Calculated properties

With r²SCAN, we obtain for Ti substituting for Si at the coincidence interface of tetragonal WSi2(110) with Ti-terminated TiN(111) (most stable site, one solute atom per 0.71 nm², matched at 4:9 surface cells, rotated by 0.2°, TiN strained by 1.2% and 0.4%) (remark: an idealized interface, with no sites tried inside the TiN) a distance between the titanium solute and its closest silicon neighbor of 2.59 Å, a distance between the titanium solute and its closest tungsten neighbor of 2.64 Å, a d_min(Ti-Ti) at the solute of 2.82 Å, a Bader charge on the Ti solute atom of 1.08 e, a Hirshfeld magnetic moment of the Ti solute of 0.00 Bohr magnetons and a site volume of the Ti solute from Voronoi tessellation of 14.8 Å3.